{"compound": "K2PdPbO4", "space_group": "I-4m2", "system": "on the lattice of Ag2PdPbO4", "method": "PBEsol", "mean nearest-neighbour distance [Å]": 2.174, "average K-site bond length (4 nearest neighbors) [Å]": 2.316}
{"compound": "SnCSi2O8", "space_group": "C2", "system": "-2.25% biaxial strain in the (001) plane, other dimensions held", "method": "PBE", "mean nearest-neighbour distance [Å]": 1.565, "shortest Si–X distance (X in the first shell) [Å]": 1.633, "largest Si–ligand distance in the first coordination shell [Å]": 1.656}
{"compound": "ordered Ga0.5Al0.5As0.5Sb0.5", "space_group": "R3m", "system": "under +1.5% shear between [1-100] and [11-20]", "method": "PBEsol", "mean nearest-neighbour distance [Å]": 2.505, "shortest As–X distance (X in the first shell) [Å]": 2.459, "largest As–ligand distance in the first coordination shell [Å]": 2.526}
{"compound": "MoTiN2", "space_group": "P-6m2", "system": "with the lattice vectors of ZrMoN2", "method": "PBEsol", "mean nearest-neighbour distance [Å]": 2.212, "average Ti-site bond length (6 nearest neighbors) [Å]": 2.289}
{"compound": "ReTiS2Se2", "space_group": "P-6m2", "system": "with the lattice vectors of NbReS2Se2", "method": "rev-vdW-DF2", "mean nearest-neighbour distance [Å]": 2.478, "average Ti-site bond length (6 nearest neighbors) [Å]": 2.541}
{"compound": "ZnRu2Sr6O12", "space_group": "C2/m", "system": "(001) biaxial strain, ε∥ = +2.4%, ε⊥ = 0", "method": "PBEsol", "mean nearest-neighbour distance [Å]": 2.109, "shortest Sr–X distance (X in the first shell) [Å]": 2.421, "largest Sr–ligand distance in the first coordination shell [Å]": 2.970}
{"compound": "ordered Mg0.5Zn0.5O", "space_group": "Pmn21", "system": "uniaxial ε_[010] = +3%, ε⊥ = 0", "method": "PBE", "mean nearest-neighbour distance [Å]": 1.988, "shortest O–X distance (X in the first shell) [Å]": 1.987, "largest O–ligand distance in the first coordination shell [Å]": 2.070}
{"compound": "SnHfO4", "space_group": "Cmmm", "system": "uniaxial ε_[001] = +1%, ε⊥ = 0", "method": "PBE", "mean nearest-neighbour distance [Å]": 2.100, "shortest Hf–X distance (X in the first shell) [Å]": 2.096, "largest Hf–ligand distance in the first coordination shell [Å]": 2.104}